Computed values

## IrRh2Zn [I-4m2, tetragonal]
r²SCAN results
density of electronic states g(E) within roughly 0.4 eV on either side of the Fermi level: 0.739 states/eV per atom

## RuZn3, (100) film, about 7 Å thick, with Cd for the outermost Zn
PBEsol results
density of electronic states g(E) within roughly 0.2 eV on either side of the Fermi level: 0.612 states/eV per atom
spin polarisation near the Fermi level: -8.38 %
max. atomic spin moment ms: 0.413 μB

## Au2Y (001) surface [I4/mmm, tetragonal], 13.4 Å film
HSEsol results
density of electronic states g(E) within roughly 0.2 eV on either side of the Fermi level: 0.535 states/eV per atom

## Ru5Rh7 [P2/m], Ni substituting for Rh (next to 5 Rh and 7 Ru), 1 in 14
PET-OMat-S (machine-learned potential) results
ΔE_sub: 0.27 eV

## BaHf2O6Pb [Amm2, orthorhombic], Sn at the Pb position, 1 in 4
HSE06 results
cell length a: 8.302 Å
cell parameter along the b axis: 5.896 Å
lattice constant c: 5.920 Å
mean dopant–nearest-neighbour distance: 2.262 Å
relative change in mean atomic volume: 0.164 %

## Ba4Ga2O [P2_1/m, monoclinic], neutral vacant Ga site (6-fold site), 28-atom cell
HSE06 results
density of electronic states g(E) within roughly 0.4 eV on either side of the Fermi level: 0.598 states/eV per atom

## Al3CoNiPt [P4/mmm, tetragonal], Au at the Pt position, 1 in 8
PBEsol results
ΔE_sub: 1.32 eV

## fluorite-type PtSn2, W at the Sn position, 1 in 16
PBEsol results
remark: doubtful
ΔE_sub: 2.42 eV